Simulation summary

crystal  space group  case  theory  remark  result
monoclinic Ta-W compound TaW$_{5}$  C2/m  -  DFT-HSE06  -  calculated bandgap 0.00 eV
Mg6AuBi2  P-62m  (10-10) surface, 13.2 Å film  DFT-r2SCAN  -  mean nearest-neighbor separation 2.812 Å; slab thickness d between the centres of the outermost atoms 11.19 Å; minimum interatomic distance 2.719 Å
trigonal Pt5 S4 Se5 Te1  P3m1  $\mathrm{S_{Se}}^{0}$ defect (site 4 of 5), 45-atom supercell, referenced to the pure elements  r2SCAN+D3(BJ)  -  E$_{f}$ -0.11 eV
MgAuIn  P-62m  neutral Au vacancy (next to 3 In and 6 Mg), 27-atom cell, from the pure elements  r2SCAN+rVV10  doubtful: it includes the strain energy of another functional's geometry  E$_{f}$ 1.62 eV